aluminium nitride, yttrium–scandium defect pair (Y_{Al}–Sc_{Al}), in its lowest form at each charge | DD-r2SCAN (remark: the pair may not be bound; not checked against measurements) | transition level above valence band (+1/0): 0.61 eV | pressure coefficient of the transition level's height above the valence band (+1/0): 1 meV/GPa | pressure coefficient of the transition level's depth below the conduction band (+1/0): 43 meV/GPa
substitutional copper (Cu_Ga) with additional hydrogen near the a-SiO₂/a-InGaZnO₄ heterointerface, 2.8 Å into the amorphous InGaZnO4 from interface 1 | HISS (remark: one site in one model; includes a wider rearrangement of the stack; not checked against measurements) | binding energy (positive if bound) relative to a free H atom (charge -1 before and after): 2.68 eV | binding energy (positive if bound) relative to a free H atom (Fermi level at mid-gap of amorphous InGaZnO4): 4.35 eV | binding energy (positive if bound) relative to a free H atom (Fermi level at the CBM of amorphous InGaZnO4): 2.60 eV
hafnium zirconate (Pc), tungsten substituting for hafnium, polar orthorhombic phase, Hf and Zr in alternate (001) planes, charge +1, spin 1/2, about C1 symmetry, nucleus: O with 1 W at 2.06 Å, 2 Zr at 2.17 to 2.32 Å and 1 Hf at 2.28 Å, 2.06 Å from the atom with the most spin | HSE06 | isotropic ¹⁷O hyperfine coupling a: 0.62 MHz | axial ¹⁷O hyperfine coupling b (A∥ = a + 2b): -4.91 MHz | quadrupole coupling eQVzz/h of ¹⁷O: -2.15 MHz | field-gradient asymmetry η: 0.73 | net spin on the atom (in its Voronoi cell): 0.038 electrons | net p spin on the atom (in its PAW sphere): 0.011 electrons
Mn at the coincidence interface between Rh(111) and bilayer graphene, one solute atom per 0.81 nm², matched at 13:16 surface cells, rotated by 13.9°, graphene strained by -1.6% and -1.6% | r2SCAN+rVV10 (remark: not checked against measurements; an idealized interface, with no sites tried inside the graphene; the host has moments that may be an artifact) | free-surface segregation energy from a substitutional site in bulk Rh (negative if bound) (solute on the Rh fracture surface): -0.31 eV